Computed values

Q: What does MS-PBEl give for Ba2Pd4As2BiSb in Cmcm (remark: doubtful: it includes the strain energy of another functional's geometry)?
A: The ΔEf is -0.78 eV per atom.